Compound, Space group, System, Method, Remark, Result, expt.
OH-terminated amorphous SiO2 (4.1 OH nm⁻²), -, "reaction [C2H3O2]* + WF6 → F* + [C2H3O2]WF5 at a full inhibitor layer of acetic acid (bound by AcOH + OH* → C2H3O2* + H2O; 3.4 per nm²), in-plane cell area 1.45 nm², pressure of the gas 10 Pa", transition-state theory on ωB97M-V//r²SCAN+rVV10, not checked against measurements; an unconfirmed saddle; one patch of a glass that a learned potential made; the slab has a lower form; with estimated vibrations, "log10 of the net rate per site in s⁻¹, ignoring competing reactions (250 °C) -9.9; log10 of the net rate per site in s⁻¹, ignoring competing reactions (400 °C) -7.9; log10 of the net rate per site in s⁻¹, ignoring competing reactions (550 °C) -6.6", -
hexagonal silicon carbide, P63mc, "(0001) cleavage, 4H polytype, cleaved between atomic layers 1.89 Å apart, giving one Si-terminated and one C-terminated surface", PBEsol on rescaled r²SCAN geometries, not checked against measurements, "peak traction (in rigid separation, estimated at r2SCAN's peak opening) 55.6 GPa", -
neutral F atom interacting with a neutral Ba atom in vacuum, -, "lowest state found, E(AB) − E(A) − E(B)", scalar-relativistic r²SCAN, not checked against measurements, interaction energy (0.2 Å apart) 8941.6 eV; interaction energy (0.25 Å apart) 5501.0 eV; interaction energy (0.3 Å apart) 3642.8 eV; interaction energy (0.35 Å apart) 2537.6 eV; interaction energy (0.4 Å apart) 1803.7 eV; interaction energy (0.45 Å apart) 1301.1 eV, -
monoclinic HfO2, P21/c, "Nb on Hf's site, charge -1, spin 1, about C1 symmetry, nucleus: O with 3 Hf at 2.12 to 2.23 Å and 1 Nb at 2.22 Å, 2.22 Å from the atom with the most spin", hybrid DFT (HSE06), -, isotropic ¹⁷O hyperfine coupling a 0.48 MHz; axial ¹⁷O hyperfine coupling b (A∥ = a + 2b) -2.16 MHz; quadrupole coupling eQVzz/h of ¹⁷O -0.78 MHz; field-gradient asymmetry η 0.76; net spin on the atom (in its Voronoi cell) 0.058 electrons; net p spin on the atom (in its PAW sphere) 0.010 electrons, -
reduced-density amorphous InGaZnO4 (ρ = 4.75 g cm⁻³), -, "In atom (with a share of the trapped electrons; neighbours O at 2.11, 2.16, 2.37 and 2.44 Å; nearest metal Zn at 2.63 Å; 4.04 Å from the defect) at an O vacancy holding one H (charge -1; as H on metal; the missing O was bonded to 1 In and 3 Zn; nearest metals Zn at 1.7 Å, In at 2.0 Å, Zn at 2.3 Å, Zn at 3.1 Å and Zn at 3.2 Å)", LAK on r²SCAN geometries, "such values missed their lab check, which had only other elements; a learned potential made the glass; it may ionize in a larger cell; metals trap two of the electrons, and in HSE06 such forms are almost never as stable as charge +1", quadrupole coupling C_Q of ¹¹⁵In -350 MHz; field-gradient asymmetry η 0.49, -
gaseous InMeBr2, -, name: dibromo(methyl)indium, ωB97M-V without VV10//ωB97X-D3(BJ), not checked against measurements, mean static electronic polarizability 14.0 Å³, -
wurtzite Al0.67Sc0.33N(0001) film sandwiched between N-terminated HfN(111) electrodes under short-circuit conditions, -, "8 cation layers thick, ordered alloy with minority cations in zigzag chains, rock-salt HfN strained to match the film, abrupt interfaces, single domain", PBEsol on r²SCAN+rVV10 geometries, the same calculation in r2SCAN+rVV10 missed its lab check; an electrode reconstructed; includes any change in the interface's bonding, change in the electron barrier on polarization switching (pointing away from the electrode minus toward it) 0.72 eV, -
neutral C atom interacting with a neutral Cu atom in vacuum, -, lowest unrestricted SCF solution located, scalar-relativistic Hartree-Fock, unlike r2SCAN's, net number of unpaired spins (0.45 Å apart) 3, -
diamond cubic silicon, -, "Nb_i center, most stable geometry for each charge state", hybrid DFT (HSE06), the spin is unsure, transition level above valence band (+1/0) 0.58 eV; pressure coefficient of the transition level's height above the valence band (+1/0) -16 meV/GPa; pressure coefficient of the transition level's depth below the conduction band (+1/0) -2 meV/GPa, "Si (Fd-3m): defect level above the valence band 0.62 eV (for Nb, donor, interstitial)"
β-Si3N4, P63/m, "Ta on Si's site, charge +1", PBEsol (partly with r²SCAN force constants) + T-matrix, not checked against measurements; the defect's scattering is probably a little low; a weak resonance can come from the cell's size; this method makes the pure crystal's conductivity far too high, resonant phonon-scattering frequency 2.6 THz, -
cubic nickel monoaluminide, Pm-3m, "step edge parallel to [1-10] between (110) terraces, unreconstructed single-layer step, vicinal (3 3 -1) surface, terrace width 8.6 Å, second most stable edge termination in PBEsol at mid-range chemical potentials, lowest-coordinated atom Ni (CN 7), deficit of 0.5 Al atoms per period relative to bulk and terraces, for the Ni atom with CN 13 (cutoff 2.98 Å)", DFT (PBEsol), -, outward displacement from the bulk site (normal to the vicinal surface) 0.08 Å; mean change in its bond lengths from the bulk 0.2 %; centre of its occupied d states (relative to the Fermi level) -2.06 eV, -
the reaction RuO4* → RuO3* + O* on Ru(0001) precovered with 5.9 NH per nm², -, 1.02 nm² cell, rev-vdW-DF2, this method missed its lab check on clean surfaces' barriers; an adsorbed state may be short-lived, activation barrier from the adsorbed reactant 0.04 eV, -